With r2SCAN meta-GGA, we obtain for a pristine Ga-O bond near the interface of non-crystalline SiO2 on β-Ga2O3(-201) (0.0 Å into the β-Ga2O3 from interface 1, total charge 0, reaction: Ga-O + HF → Ga-F + H-O) (remark: one path at one site in one model; a route with other bond changes is lower; may include a change elsewhere in the stack; not checked against measurements) a forward barrier height of 1.10 eV and an ETS − EFS of 0.99 eV.
With RPBE, we obtain for a silicon dangling bond back-bonded to three oxygen atoms near the interface of SiO2 with Si0.75Ge0.25(001) coherently strained to Si (3.6 Å into the amorphous SiO2 from interface 2, total charge 0, reaction: Si• + H2S → Si-SH + H) (remark: one path at one site in one model; no saddle lies above both ends; not checked against measurements) a forward barrier height of 0.27 eV and an ETS − EFS of 0.00 eV.
With HSE06 hybrid DFT, we obtain for an O vacancy near the interface of orthorhombic HfO2(100) on amorphous SiO2 (1.8 Å into the orthorhombic HfO2 from interface 2, total charge +1, reaction: H in the O vacancy → the vacancy + H on a nearby anion) (remark: one path at one site in one model; not checked against measurements) a forward barrier height of 2.40 eV, an ETS − EFS of 0.98 eV and a reaction energy, ΔE of 1.42 eV.
With HISS, we obtain for a Si dangling bond (backed by one Ge, one O and one Si) near the interface of SiO2 on Si0.5Ge0.5(001) strained to Si (0.7 Å into the Si0.5Ge0.5 from interface 2, total charge 0, reaction: Si-H + H′2 → Si-H′ + HH′) (remark: one path at one site in one model; the reactants have a lower arrangement; the same calculation in HSE06 missed its lab check) a forward barrier height of 1.77 eV.
With RPBE, we obtain for a regular Ga-O bond near the interface of SiO2 on the polar faces of GaN (0.0 Å into the GaN from interface 1, the Ga face, (0001), of GaN against SiO2, total charge 0, reaction: among the atoms of Ga-O + HF, a step that breaks Ga-O, Ga-F and O-H and forms Ga-F, Ga-O and O-H) (remark: one path at one site in one model; a more direct path may be much lower; may include a change elsewhere in the stack; not checked against measurements) a forward barrier height of 0.28 eV and an ETS − EFS of 1.03 eV.
Calculations on a dangling bond of Si3≡Si• type near the Si(001)/HfSiO4 interface (0.5 Å into the Si from interface 2, the lower (001) face of Si against HfSiO4, total charge 0, reaction: Si-Cl + H2O → Si-OH + HCl) with r2SCAN meta-GGA (remark: one path at one site in one model; more than one step, with one saddle converged; not checked against measurements) yield a forward barrier height of 1.47 eV.
With r2SCAN meta-GGA, we obtain for a dangling bond of Si3≡Si• type near the Si(001)/HfO2 interface (0.7 Å into the Si from interface 2, the lower (001) face of Si against HfO2, total charge -1, reaction: Si-H + H in a bond of the channel → bare Si + H2) (remark: one path at one site in one model; only one step of a longer route, starting from an intermediate; the same calculation in HSE06 missed its lab check) a forward barrier height of 0.93 eV.
Calculations on a N3≡Ga• dangling bond near the SiO2/Al0.25Ga0.75N polar-face interfaces (0.6 Å into the Al0.25Ga0.75N from interface 1, the metal face, (0001), of Al0.25Ga0.75N against SiO2, total charge 0, reaction: among the atoms of Ga-H + HF, a step that breaks Ga-H and F-H and forms Al-F and H-H) with r²SCAN+rVV10 (remark: one path at one site in one model; a more direct path may be much lower; an end point may not be fully relaxed; the path dips below its start; not checked against measurements) yield a forward barrier height of 0.10 eV.
With HISS, we obtain for the oxygen vacancy near the interface between amorphous Al2O3 and ZnO(11-20) (5.3 Å into the amorphous Al2O3 from interface 1, total charge 0, reaction: the O vacancy + H2 → 2 H on its cations) (remark: one path at one site in one model; not checked against measurements) a forward barrier height of 0.82 eV, an ETS − EFS of 2.02 eV and a reaction energy, ΔE of -1.20 eV.
Calculations on a Ge dangling bond (backed by three Ge) near the interface of GeO2 on Ge(001) (0.9 Å into the Ge from interface 1, total charge 0, reaction: Ge-H + HCl → Ge-Cl + H2) with HISS (remark: one path at one site in one model; not checked against measurements) yield a forward barrier height of 1.89 eV, an ETS − EFS of 1.28 eV and a reaction energy, ΔE of 0.61 eV.
With HSE06 hybrid DFT, we obtain for a Si dangling bond (backed by three Si, a model of the Pb1 centre) near the interface of Si(001)/SiO2 system (0.6 Å into the Si from interface 2, total charge 0, reaction: Si-H + H2S → Si-SH + H2) (remark: one path at one site in one model; the reactants have a lower arrangement; not checked against measurements) a forward barrier height of 1.47 eV and a reaction energy, ΔE of -0.44 eV.
Calculations on an O vacancy near the interface of Al2O3 on Al0.25Ga0.75N(0001) (4.7 Å into the amorphous Al2O3 from interface 2, the N face, (000-1), of Al0.25Ga0.75N against Al2O3, total charge +1, reaction: H in the O vacancy → the vacancy + H on a nearby anion) with HSE06 hybrid DFT (remark: one path at one site in one model; not checked against measurements) yield a forward barrier height of 3.12 eV, an ETS − EFS of 0.35 eV and a reaction energy, ΔE of 2.77 eV.
Calculations on a •C≡Si_3 centre near the polar-face 4H-SiC/SiO2 interface (0.8 Å into the 4H-SiC from interface 2, the C face, (000-1), of 4H-SiC against SiO2, total charge 0, reaction: C-F → bare C + F in a nearby bond) with HISS (remark: one path at one site in one model; a lower spin state wasn't relaxed; not checked against measurements) yield a forward barrier height of 4.85 eV.
With HISS, we obtain for an O vacancy near the interface of Al2SiO5 on GaN(0001) (1.1 Å into the amorphous Al2SiO5 from interface 2, the N face, (000-1), of GaN against Al2SiO5, total charge +1, reaction: H in the O vacancy → the vacancy + H on a nearby anion) (remark: one path at one site in one model; may include a change elsewhere in the stack; not checked against measurements) a forward barrier height of 2.25 eV, an ETS − EFS of 2.03 eV and a reaction energy, ΔE of 0.22 eV.
Calculations on an N dangling bond (backed by three Ga) near the interface of Al2O3 on GaN(0001) (1.0 Å into the GaN from interface 2, the N face, (000-1), of GaN against Al2O3, total charge 0, reaction: N-H → bare N + H on a nearby anion) with HSE06 hybrid DFT (remark: one path at one site in one model; not checked against measurements) yield a forward barrier height of 1.60 eV, an ETS − EFS of 0.09 eV and a reaction energy, ΔE of 1.51 eV.
Calculations on an O vacancy near the interface of Al2O3 on As-terminated GaAs(001) (2.2 Å into the amorphous Al2O3 from interface 1, the upper As-terminated (001) face of GaAs against Al2O3, total charge +1, reaction: H in the O vacancy → the vacancy + H on a nearby anion) with r2SCAN meta-GGA (remark: one path at one site in one model; more than one step, with one saddle converged; not checked against measurements) yield a forward barrier height of 2.01 eV and an ETS − EFS of 0.37 eV.
With r²SCAN+rVV10, we obtain for an O dangling bond (backed by one Al and one H) near the interface of amorphous Al2O3 on monolayer WSe2 (0.9 Å into the amorphous Al2O3 from interface 2, total charge 0, reaction: O-H → bare O + H on a nearby anion) (remark: one path at one site in one model; not checked against measurements) a forward barrier height of 0.94 eV, an ETS − EFS of 0.10 eV and a reaction energy, ΔE of 0.84 eV.
With r²SCAN+rVV10, we obtain for the oxygen vacancy near the interface between a HfO2/SiO2 stack and Si0.75Ge0.25(001) strained to the silicon lattice (1.2 Å into the amorphous SiO2 from interface 1, the upper (001) face of Si0.75Ge0.25 against SiO2, total charge 0, reaction: Si-Si + H2O → Si-OH + H-Si) (remark: one path at one site in one model; may include a change elsewhere in the stack; not checked against measurements) a forward barrier height of 0.62 eV, an ETS − EFS of 2.53 eV and a reaction energy, ΔE of -1.91 eV.
Calculations on an N vacancy near the interface of Si3N4 on the polar faces of Al0.25Ga0.75N (0.8 Å into the Al0.25Ga0.75N from interface 2, the N face, (000-1), of Al0.25Ga0.75N against Si3N4, total charge +1, reaction: the N vacancy + H2 → 2 H on its cations) with HSE06 hybrid DFT (remark: one path at one site in one model; the start was held apart, and is no minimum; the H2 is bound to the site; a doubtful saddle; no saddle lies above both ends; the climb out of an intermediate well exceeds this barrier; more than one step, with one saddle converged; not checked against measurements) yield a forward barrier height of 0.00 eV.
With RPBE, we obtain for an unsaturated As bond with As, Ga and In back-bonds, one each, near the interface of Al2O3 on As-terminated In0.5Ga0.5As(001) (1.4 Å into the In0.5Ga0.5As from interface 2, the lower As-terminated (001) face of In0.5Ga0.5As against Al2O3, total charge 0, reaction: As-H + H2O → As-OH + H2) (remark: one path at one site in one model; an end point may not be fully relaxed; may include a change elsewhere in the stack; more than one step, with one saddle converged; the path dips below its start; not checked against measurements) a forward barrier height of 1.39 eV.
Calculations on a regular Si–N bond in the interfacial region of Si2N2O on Si(001) (2.2 Å into the amorphous Si2N2O from interface 1, total charge 0, reaction: Si-N + H2 → Si-H + H-N) with RPBE (remark: one path at one site in one model; the top is that of the reactants' approach, before the bond breaks; not checked against measurements) yield a forward barrier height of 0.90 eV and an ETS − EFS of 1.49 eV.